At the r2SCAN+rVV10 level, amorphous Te62Se29Si9 (remark: a learned potential made the glass; this method failed its lab check; its conductivities tend to be low) shows a κ_AF at 600 K of 0.130 W/m-K.
According to r2SCAN+rVV10, amorphous In2O3-MgO-WO3 (molar ratio 33.3:40:26.7) (remark: a learned potential made the glass; this method failed its lab check; its conductivities tend to be low) has a κ_AF at 600 K of 0.795 W/m-K.
At the r2SCAN+rVV10 level, amorphous S50Te45As5 (remark: a learned potential made the glass; this method failed its lab check; its conductivities tend to be low) shows a κ_AF at 600 K of 0.146 W/m-K.
At the r2SCAN+rVV10 level, amorphous Al2O3-SiO2-B2O3 (molar ratio 39.3:57.1:3.6) (remark: a learned potential made the glass; this method failed its lab check; its conductivities tend to be low) shows a κ_AF at 100 K of 0.457 W/m-K, a κ_AF at 150 K of 0.673 W/m-K, a κ_AF at 200 K of 0.831 W/m-K, a κ_AF at 250 K of 0.948 W/m-K, a κ_AF at 400 K of 1.15 W/m-K and a κ_AF at 500 K of 1.22 W/m-K.
According to r2SCAN+rVV10, amorphous Si75Al25 oxynitride with 47% N (remark: a learned potential made the glass; this method failed its lab check; its conductivities tend to be low) has a κ_AF at 100 K of 0.480 W/m-K, a κ_AF at 150 K of 0.749 W/m-K, a κ_AF at 200 K of 0.951 W/m-K, a κ_AF at 250 K of 1.10 W/m-K, a κ_AF at 400 K of 1.37 W/m-K and a κ_AF at 500 K of 1.46 W/m-K.
At the r2SCAN+rVV10 level, amorphous Si57B24Al19 oxide (remark: a learned potential made the glass; the cells have voids; this method failed its lab check; its conductivities tend to be low) shows a κ_AF at 600 K of 1.03 W/m-K.
At the r2SCAN+rVV10 level, amorphous HfO2-La2O3-ZrO2 (molar ratio 57.1:24.2:18.6) (remark: a learned potential made the glass; this method failed its lab check; its conductivities tend to be low) shows a κ_AF at 100 K of 0.406 W/m-K, a κ_AF at 150 K of 0.550 W/m-K, a κ_AF at 200 K of 0.654 W/m-K, a κ_AF at 250 K of 0.727 W/m-K, a κ_AF at 400 K of 0.837 W/m-K and a κ_AF at 500 K of 0.869 W/m-K.
According to r2SCAN+rVV10, amorphous SiO2-Al2O3-ZrO2 (molar ratio 56.6:25.8:17.6) (remark: a learned potential made the glass; this method failed its lab check; its conductivities tend to be low) has a κ_AF at 600 K of 1.13 W/m-K.
According to r2SCAN+rVV10, amorphous Nb2O5-ZrO2-Y2O3-Sc2O3 (molar ratio 26.2:46.2:15.4:12.3) (remark: a learned potential made the glass; this method failed its lab check; its conductivities tend to be low) has a κ_AF at 100 K of 0.473 W/m-K, a κ_AF at 150 K of 0.664 W/m-K, a κ_AF at 200 K of 0.800 W/m-K, a κ_AF at 250 K of 0.896 W/m-K, a κ_AF at 400 K of 1.05 W/m-K and a κ_AF at 500 K of 1.09 W/m-K.
According to r2SCAN+rVV10, In-Zn-O glass (cation ratio In:Zn = 69:31) (remark: a learned potential made the glass; this method failed its lab check; its conductivities tend to be low) has a κ_AF at 600 K of 0.923 W/m-K.
At the r2SCAN+rVV10 level, amorphous Ta2O5-TiO2 (molar ratio 43.9:56.1) (remark: a learned potential made the glass; this method failed its lab check; its conductivities tend to be low) shows a κ_AF at 600 K of 0.936 W/m-K.
According to r2SCAN+rVV10, amorphous Mg50Al40Si10 oxide (remark: a learned potential made the glass; this method failed its lab check; its conductivities tend to be low) has a κ_AF at 100 K of 0.608 W/m-K, a κ_AF at 150 K of 0.928 W/m-K, a κ_AF at 200 K of 1.15 W/m-K, a κ_AF at 250 K of 1.31 W/m-K, a κ_AF at 400 K of 1.56 W/m-K and a κ_AF at 500 K of 1.64 W/m-K.
According to r2SCAN+rVV10, amorphous Ta50Nb30Bi20 oxide (remark: a learned potential made the glass; this method failed its lab check; its conductivities tend to be low) has a κ_AF at 100 K of 0.327 W/m-K, a κ_AF at 150 K of 0.436 W/m-K, a κ_AF at 200 K of 0.514 W/m-K, a κ_AF at 250 K of 0.571 W/m-K, a κ_AF at 400 K of 0.668 W/m-K and a κ_AF at 500 K of 0.700 W/m-K.
According to r2SCAN+rVV10, amorphous Al50B50 oxide (remark: a learned potential made the glass; this method failed its lab check; its conductivities tend to be low) has a κ_AF at 600 K of 1.15 W/m-K.
At the r2SCAN+rVV10 level, amorphous SiO2-Al2O3-Y2O3 (molar ratio 52.9:25.7:21.3) (remark: a learned potential made the glass; this method failed its lab check; its conductivities tend to be low) shows a κ_AF at 600 K of 1.06 W/m-K.
According to r2SCAN+rVV10, amorphous Sn0.76Zn0.14In0.1O1.81 (remark: a learned potential made the glass; this method failed its lab check; its conductivities tend to be low) has a κ_AF at 600 K of 0.959 W/m-K.
At the r2SCAN+rVV10 level, amorphous In72Si22Ge6 oxide (remark: a learned potential made the glass; this method failed its lab check; its conductivities tend to be low) shows a κ_AF at 100 K of 0.393 W/m-K, a κ_AF at 150 K of 0.507 W/m-K, a κ_AF at 200 K of 0.581 W/m-K, a κ_AF at 250 K of 0.631 W/m-K, a κ_AF at 400 K of 0.710 W/m-K and a κ_AF at 500 K of 0.734 W/m-K.
At the r2SCAN+rVV10 level, amorphous Se78As22 (remark: a learned potential made the glass; this method failed its lab check; its conductivities tend to be low) shows a κ_AF at 600 K of 0.138 W/m-K.
According to r2SCAN+rVV10, amorphous Zr67Lu33 oxynitride with 50% N (remark: a learned potential made the glass; this method failed its lab check; its conductivities tend to be low) has a κ_AF at 100 K of 0.404 W/m-K, a κ_AF at 150 K of 0.552 W/m-K, a κ_AF at 200 K of 0.660 W/m-K, a κ_AF at 250 K of 0.736 W/m-K, a κ_AF at 400 K of 0.855 W/m-K and a κ_AF at 500 K of 0.891 W/m-K.
At the r2SCAN+rVV10 level, amorphous Si36Al35Hf29 oxynitride with 20% N (remark: a learned potential made the glass; this method failed its lab check; its conductivities tend to be low) shows a κ_AF at 100 K of 0.350 W/m-K, a κ_AF at 150 K of 0.514 W/m-K, a κ_AF at 200 K of 0.639 W/m-K, a κ_AF at 250 K of 0.734 W/m-K, a κ_AF at 400 K of 0.903 W/m-K and a κ_AF at 500 K of 0.962 W/m-K.
According to r2SCAN+rVV10, amorphous ZrO2-Ta2O5-HfO2-SiO2 (molar ratio 52.8:22.7:16:8.6) (remark: a learned potential made the glass; this method failed its lab check; its conductivities tend to be low) has a κ_AF at 600 K of 0.953 W/m-K.
According to r2SCAN+rVV10, amorphous Zr0.93Hf0.07O2 (remark: a learned potential made the glass; this method failed its lab check; its conductivities tend to be low) has a κ_AF at 100 K of 0.488 W/m-K, a κ_AF at 150 K of 0.704 W/m-K, a κ_AF at 200 K of 0.859 W/m-K, a κ_AF at 250 K of 0.967 W/m-K, a κ_AF at 400 K of 1.13 W/m-K and a κ_AF at 500 K of 1.18 W/m-K.
According to r2SCAN+rVV10, amorphous HfO2-La2O3-Al2O3 (molar ratio 68.4:24.3:7.2) (remark: a learned potential made the glass; this method failed its lab check; its conductivities tend to be low) has a κ_AF at 600 K of 0.877 W/m-K.
According to r2SCAN+rVV10, amorphous B55C33N12 at 3.109 g/cm³ (remark: a learned potential made the glass; the glass is under strong stress; this method failed its lab check; its conductivities tend to be low) has a κ_AF at 600 K of 3.17 W/m-K.